Simulation summary

Q: What does PBEsol on r²SCAN geometries give for dissolved Bi in TiAl3 [I4/mmm] (rich limits set by the pure elements or spontaneous vacancies, ignoring other compounds) (remark: the same calculation in r2SCAN missed its lab check; this route is in doubt)?
A: The equilibrium activation energy of diffusion by Al vacancies, from its most stable site (Ti-rich) is 2.45 eV and the equilibrium activation energy of diffusion by Al vacancies, from its most stable site (Al-rich) is 2.99 eV.

Q: What does PBEsol on r²SCAN geometries give for Sb impurity in cubic PtAl2 intermetallic [Fm-3m, no. 225] (rich limits from the elemental reference phases or the onset of spontaneous vacancy formation, neglecting secondary compound phases) (remark: the same calculation in r2SCAN missed its lab check)?
A: The equilibrium activation energy of diffusion by Al vacancies, from its most stable site (Pt-rich) is 2.13 eV and the equilibrium activation energy of diffusion by Al vacancies, from its most stable site (Al-rich) is 4.55 eV.

Task: estimate the optB86b-vdW on r²SCAN geometries result for La impurity in cubic RhAl intermetallic [Pm-3m, no. 221] (rich limits from the elemental reference phases or the onset of spontaneous vacancy formation, neglecting secondary compound phases) (remark: the same calculation in r2SCAN missed its lab check; this route is in doubt).
Answer: equilibrium activation energy of diffusion by Al vacancies, from its most stable site (Rh-rich) 1.52 eV and equilibrium activation energy of diffusion by Al vacancies, from its most stable site (Al-rich) 3.25 eV

Q: What does r²SCAN give for Y impurity in tetragonal NbAl3 intermetallic [I4/mmm, no. 139] (rich limits from the elemental reference phases or the onset of spontaneous vacancy formation, neglecting secondary compound phases) (remark: this method missed its lab check)?
A: The equilibrium activation energy of diffusion by Al vacancies, from its most stable site (Nb-rich) is 3.27 eV and the equilibrium activation energy of diffusion by Al vacancies, from its most stable site (Al-rich) is 6.21 eV.

Q: What does PBEsol on r²SCAN geometries give for Ca impurity in tetragonal Ru2Al3 intermetallic [I4/mmm, no. 139] (rich limits from the elemental reference phases or the onset of spontaneous vacancy formation, neglecting secondary compound phases) (remark: the same calculation in r2SCAN missed its lab check; this route is in doubt)?
A: The equilibrium activation energy of diffusion by Al vacancies, from its most stable site (Ru-rich) is 2.98 eV and the equilibrium activation energy of diffusion by Al vacancies, from its most stable site (Al-rich) is 5.30 eV.

Task: estimate the PBEsol on r²SCAN geometries result for dissolved Si in Ni2Al3 [P-3m1] (rich limits set by the pure elements or spontaneous vacancies, ignoring other compounds) (remark: the same calculation in r2SCAN missed its lab check).
Answer: equilibrium activation energy of diffusion by Al vacancies, from its most stable site (Ni-rich) 3.00 eV and equilibrium activation energy of diffusion by Al vacancies, from its most stable site (Al-rich) 4.04 eV